Computed values

1. AuCu2In4 in No. 12, (100) facet, 10.7 Å film: mBEEF (remark: doubtful) average DOS within approximately ±0.2 eV of the Fermi level 0.428 states/eV per atom
2. PdNiSn4 in No. 123, (101) facet, 14.6 Å film: HSE06 hybrid DFT average DOS within approximately ±0.2 eV of the Fermi level 0.350 states/eV per atom
3. LaHfGe3 in No. 194, (11-20) facet, 9.6 Å film: DFT (PBEsol) average DOS within approximately ±0.2 eV of the Fermi level 0.405 states/eV per atom
4. MoPt4 in No. 87, (100) facet, 12.4 Å film: r²SCAN+SOC average DOS within approximately ±0.2 eV of the Fermi level 0.774 states/eV per atom
5. BaPt2GeBi in No. 11, (010) facet, 9.3 Å film: r2SCAN meta-GGA average DOS within approximately ±0.2 eV of the Fermi level 0.471 states/eV per atom
6. La2Pd6Sn in No. 164, (10-11) facet, 3.9 Å film: r2SCAN meta-GGA average DOS within approximately ±0.2 eV of the Fermi level 0.403 states/eV per atom
7. Ti4Nb4Rh in I4/mmm, (110) surface, 13.6 Å film: rev-vdW-DF2 average DOS within approximately ±0.2 eV of the Fermi level 1.370 states/eV per atom
8. Nb2MoGe6 in No. 21: DFT-LDA average DOS within approximately ±0.2 eV of the Fermi level 0.345 states/eV per atom
9. CaYTeSe in R3m, (11-20) surface, 6.3 Å film: MVS average DOS within approximately ±0.2 eV of the Fermi level 0.420 states/eV per atom
10. CoCu7 in P21/m, (010) surface, 3.7 Å film: HSEsol average DOS within approximately ±0.2 eV of the Fermi level 0.225 states/eV per atom
11. MgNi2H3 in No. 64, (110) facet, 8.0 Å film: r2SCAN meta-GGA average DOS within approximately ±0.2 eV of the Fermi level 0.285 states/eV per atom
12. Nb6CN2 in No. 162, (10-10) facet, 4.6 Å film: r²SCAN+SOC average DOS within approximately ±0.2 eV of the Fermi level 0.660 states/eV per atom
13. MoCuAl4 in P4/mmm, (101) surface, 13.5 Å film: vdW-DF3-opt1 (remark: doubtful: the cells may differ in a second way, such as a distortion that only some of them made, so their differences needn't come from the stated change) average DOS within approximately ±0.2 eV of the Fermi level 0.530 states/eV per atom
14. Ta5Fe in P4/mmm, (101) surface, 6.0 Å film: r²SCAN+rVV10 average DOS within approximately ±0.2 eV of the Fermi level 0.956 states/eV per atom, spin polarization near the Fermi level -8.05 %, max. atomic spin moment m_s 2.292 μB
15. Co2Pt2Ni3 in No. 166, (11-20) facet, 5.2 Å film: r2SCAN meta-GGA average DOS within approximately ±0.2 eV of the Fermi level 0.972 states/eV per atom, spin polarization near the Fermi level -62.84 %, max. atomic spin moment m_s 2.167 μB
16. Cu2Sn3, (0001) film, about 13 Å thick, with Sb for the outermost Sn: DFT (PBEsol) average DOS within approximately ±0.2 eV of the Fermi level 0.432 states/eV per atom
17. AuAsTe in No. 12, (100) facet, 5.9 Å film: DFT (PBEsol) (remark: doubtful) average DOS within approximately ±0.2 eV of the Fermi level 0.402 states/eV per atom
18. TaH2, (111) slab, about 10 Å thick, with Cl for the outermost H: vdW-DF3-opt2 average DOS within approximately ±0.2 eV of the Fermi level 0.388 states/eV per atom
19. Sc2RuPd in No. 123, (110) facet, 4.6 Å film: DFT (PBEsol) average DOS within approximately ±0.2 eV of the Fermi level 0.535 states/eV per atom
20. WCoNi2Si5 in No. 156, (11-20) facet, 7.5 Å film: r2SCAN meta-GGA average DOS within approximately ±0.2 eV of the Fermi level 0.434 states/eV per atom
21. Hf4C3N, (110) film, about 11 Å thick ({100} on the underlying cubic axes), with Ge for the outermost C: EV93 average DOS within approximately ±0.2 eV of the Fermi level 0.317 states/eV per atom
22. Ca4PdAu2Ag in No. 166, (11-20) facet, 12.6 Å film: optPBE-vdW average DOS within approximately ±0.2 eV of the Fermi level 0.662 states/eV per atom
23. SrAuBi2, (100) slab, about 7 Å thick (on the ordered crystal's own axes), with Eu for the outermost Sr: BEEF-vdW (remark: doubtful) average DOS within approximately ±0.2 eV of the Fermi level 0.692 states/eV per atom
24. CaPd2InGa, (100) slab, about 9 Å thick (on the ordered crystal's own axes), with Sn for the outermost Ga: r2SCAN meta-GGA average DOS within approximately ±0.2 eV of the Fermi level 0.569 states/eV per atom